DFT results

## alpha-quartz SiO2 [P3221], P on Si's site next to a vacancy of Si, net spin 1 μB at charge -2 and 0 μB at charge -3, in a metastable form at charge -3
DFT-HSE06 results
remark: one charge is never the lowest (negative U); an unsure charge correction; one vibration describes it poorly; such values missed their lab check
Huang-Rhys parameter for charge state -2, from the relaxed geometry of charge state -3: 47
effective vibrational energy ħΩ of the charge -2 state along the -2/-3 configuration coordinate: 23 meV
Huang-Rhys parameter for charge state -3, from the relaxed geometry of charge state -2: 85
effective vibrational energy ħΩ of the charge -3 state along the -2/-3 configuration coordinate: 22 meV
emission linewidth at 0 K for hole capture by the -3 charge state: 0.51 eV

## wurtzite OZn, As_O defect, total spin moment of 0 μB in the +3 charge state and 1 μB in the +2 charge state
DFT-HSE06 results
remark: it has rearranged away from the named sites; the same atoms are lower as another defect; a lower electronic state was found; one charge is never the lowest (negative U); one vibration describes it poorly; such values missed their lab check
Huang-Rhys parameter for charge state +3, from the relaxed geometry of charge state +2: 58
effective vibrational energy ħΩ of the charge +3 state along the +3/+2 configuration coordinate: 29 meV
effective vibrational energy ħΩ of the charge +2 state along the +3/+2 configuration coordinate: 22 meV

## monoclinic O2Zr, As_Zr defect, total spin moment of 0 μB in the +1 charge state and 1 μB in the 0 charge state
DD-r²SCAN results
remark: one charge is never the lowest (negative U); one vibration describes it poorly; such values missed their lab check
Huang-Rhys parameter for charge state +1, from the relaxed geometry of charge state 0: 47
effective vibrational energy ħΩ of the charge +1 state along the +1/0 configuration coordinate: 43 meV
Huang-Rhys parameter for charge state 0, from the relaxed geometry of charge state +1: 72
effective vibrational energy ħΩ of the charge 0 state along the +1/0 configuration coordinate: 28 meV

## cubic O3Y2, Ge_Y defect, Y site with O coordination number 6 and average bond distance 2.28 Å, supercell moment 1 μB for charge 0, 0 μB for charge -1
HISS results
remark: one charge is never the lowest (negative U); one vibration describes it poorly; such values missed their lab check
Huang-Rhys parameter for charge state 0, from the relaxed geometry of charge state -1: 29
effective vibrational energy ħΩ of the charge 0 state along the 0/-1 configuration coordinate: 51 meV
Huang-Rhys parameter for charge state -1, from the relaxed geometry of charge state 0: 64
effective vibrational energy ħΩ of the charge -1 state along the 0/-1 configuration coordinate: 25 meV
FWHM at 0 K of the luminescence from electron capture by a centre of charge 0: 0.48 eV

## HfZrO4 [Pc], Si on Hf's site, net spin 0 μB at charge 0 and 1 μB at charge -1, in a metastable form at charge 0
HISS results
remark: one vibration describes it poorly; such values missed their lab check
Huang-Rhys parameter for charge state 0, from the relaxed geometry of charge state -1: 44
effective vibrational energy ħΩ of the charge 0 state along the 0/-1 configuration coordinate: 50 meV
effective vibrational energy ħΩ of the charge -1 state along the 0/-1 configuration coordinate: 31 meV

## beta-Ga2O3, P_O defect, O site with Ga coordination number 4 and average bond distance 2.01 Å, supercell moment 1 μB for charge +4, 0 μB for charge +3
HISS results
remark: it has rearranged away from the named sites; one charge is never the lowest (negative U); the same atoms are lower as another defect; an unsure charge correction; one vibration describes it poorly; such values missed their lab check
Huang-Rhys parameter for charge state +4, from the relaxed geometry of charge state +3: 46
effective vibrational energy ħΩ of the charge +4 state along the +4/+3 configuration coordinate: 27 meV
Huang-Rhys parameter for charge state +3, from the relaxed geometry of charge state +4: 66
effective vibrational energy ħΩ of the charge +3 state along the +4/+3 configuration coordinate: 28 meV
FWHM at 0 K of the luminescence from electron capture by a centre of charge +4: 0.43 eV

## zinc-blende AsGa, nearest-neighbor H_i–v_As pair, total spin moment of 1 μB in the +1 charge state and 0 μB in the 0 charge state
DD-r²SCAN results
remark: one charge is never the lowest (negative U); one vibration describes it poorly; from an extrapolated curve; such values missed their lab check
Huang-Rhys parameter for charge state +1, from the relaxed geometry of charge state 0: 70

## β-Si3N4 [P63/m], Si on N's site next to interstitial H, on the N site with 3 Si neighbours at a mean 1.74 Å, net spin 0 μB at charge 0 and 1 μB at charge -1
DFT-HSE06 results
remark: one charge is never the lowest (negative U); one vibration describes it poorly; such values missed their lab check
Huang-Rhys parameter for charge state 0, from the relaxed geometry of charge state -1: 39
effective vibrational energy ħΩ of the charge 0 state along the 0/-1 configuration coordinate: 43 meV
Huang-Rhys parameter for charge state -1, from the relaxed geometry of charge state 0: 22
effective vibrational energy ħΩ of the charge -1 state along the 0/-1 configuration coordinate: 41 meV
emission linewidth at 0 K for hole capture by the -1 charge state: 0.59 eV

## monoclinic HfO2, nearest-neighbor v_O–Si_Hf pair, O site with Hf coordination number 3 and average bond distance 2.08 Å, supercell moment 0 μB for charge 0, 1 μB for charge -1
DD-r²SCAN results
remark: one vibration describes it poorly; such values missed their lab check
Huang-Rhys parameter for charge state 0, from the relaxed geometry of charge state -1: 23
effective vibrational energy ħΩ of the charge 0 state along the 0/-1 configuration coordinate: 50 meV
Huang-Rhys parameter for charge state -1, from the relaxed geometry of charge state 0: 55
effective vibrational energy ħΩ of the charge -1 state along the 0/-1 configuration coordinate: 26 meV

## sapphire (Al2O3), Te_O defect, total spin moment of 0 μB in the 0 charge state and 1 μB in the -1 charge state
DFT-HSE06 results
remark: one charge is never the lowest (negative U); one vibration describes it poorly; such values missed their lab check
Huang-Rhys parameter for charge state 0, from the relaxed geometry of charge state -1: 86
effective vibrational energy ħΩ of the charge 0 state along the 0/-1 configuration coordinate: 27 meV
effective vibrational energy ħΩ of the charge -1 state along the 0/-1 configuration coordinate: 30 meV
emission linewidth at 0 K for hole capture by the -1 charge state: 0.66 eV